First-principles data

At the r2SCAN+SOC level, a V_{Ag}× center in AgCu2SbTe4 (I-42m, No. 121) (vs. pure elements, 40 atoms/cell) (remark: doubtful: it includes the strain energy of another functional's geometry) shows an E_form of 0.36 eV.

According to PET-MAD-S 1.6 (machine-learned potential), a V_{Sr}× center (next to 3 La, 12 Pt and 1 Sr) in LaPt8Sr3 (Cm, No. 8) (vs. pure elements, 36 atoms/cell) has an E_form of 1.67 eV.

According to r2SCAN+D3(BJ), a V_{P}× center (next to 1 Al and 3 Ga) in Al2GaP3 (P3m1, No. 156) (vs. pure elements, 24 atoms/cell) (remark: doubtful: it includes the strain energy of another functional's geometry) has an E_form of 3.90 eV.

At the HSE level, a neutral Ga vacancy (site 2 of 3) in In3Ga5P8 (Amm2) (32-atom cell, from the pure elements) (remark: doubtful: it includes the strain energy of another functional's geometry) shows an E_form of 5.29 eV.

According to r2SCAN+D3(BJ), a neutral Pt vacancy (site 3 of 7) in Pt7PdGe2Si6 (Pm) (32-atom cell, from the pure elements) has an E_form of 1.47 eV.

At the AM05+SOC level, a V_{Ge}× center (site 1 of 6) in Ge11Sn (P-4m2, No. 115) (24-site supercell, μ_Ge at the Ge-rich limit) (remark: doubtful: it includes the strain energy of another functional's geometry) shows an E_form of 2.48 eV.

At the GGA-PBEsol level, a Sn_{i}× center in Pb5SSe7Sn3 (Pm, No. 6) (vs. pure elements, 32 atoms/cell) shows an E_form of 2.47 eV.

At the HSE level, a V_{Ti}× center (site 1 of 2) in CuGaN2Ti4 (P-6m2, No. 187) (vs. pure elements, 32 atoms/cell) (remark: doubtful: it includes the strain energy of another functional's geometry) shows an E_form of 3.43 eV.

At the MACE-MPA-0 (machine-learned potential) level, a Li_{Al}× center in AlLi2Pt (F-43m, No. 216) (vs. pure elements, 64 atoms/cell) shows an E_form of 0.94 eV.

According to r²SCAN, a neutral Pt vacancy (next to 2 Ni and 10 Pt) in Pt7Ni5 (P2/m) (24-atom cell, Pt-rich) has an E_form of 0.99 eV.

According to r²SCAN, a Ti_{Zn}× center in NbTiZn4 (F-43m, No. 216) (vs. pure elements, 24 atoms/cell) has an E_form of 0.55 eV.

According to vdW-DF2, a C_{i}× center in C5SiTa5Ti (Cm, No. 8) (vs. pure elements, 36 atoms/cell) (remark: doubtful: it includes the strain energy of another functional's geometry) has an E_form of 1.85 eV.